DFT results

Task: estimate the DFT (r2SCAN) result for an In atom (neighbours O at 2.05, 2.15, 2.16, 2.26, 2.26 and 2.29 Å; nearest metal Ga at 3.04 Å; 4.52 Å from the defect) at an O vacancy (charge +1; the missing O was bonded to 1 In, 1 Ga and 1 Zn; nearest metals Ga at 1.8 Å, In at 2.1 Å, Zn at 2.7 Å, Zn at 3.0 Å and Ga at 3.4 Å) in amorphous InGaZnO4 (remark: not checked against measurements; a learned potential made the glass; this method's Ga and In couplings were 30 to 70% too small in two measured radicals; the isotropic part lacks core polarization; this form is never the stable one in HSE06).
Answer: ¹¹⁵In isotropic hyperfine coupling constant 63.4 MHz, A_min(¹¹⁵In) (hyperfine principal value of smallest magnitude) 62.9 MHz, principal value of A(¹¹⁵In) with the second-largest magnitude 63.1 MHz and ¹¹⁵In A-tensor principal value (largest by absolute value) 64.1 MHz